Computed values

At the r2SCAN+D3(BJ) level, GaBNP (space group P-6m2) (+2.4% biaxial strain in the (0001) plane, other dimensions held) shows a calculated band gap of 0.47 eV.
According to PBE+D3(BJ), InBAsP (space group Pmn21, #31) has a calculated band gap of 0.20 eV.
According to HSE06@PBE, In2SeS (space group P-1, #2) has a calculated band gap of 1.28 eV.
According to HSE03, an atomically thin sheet of SnSe has a calculated band gap of 1.05 eV.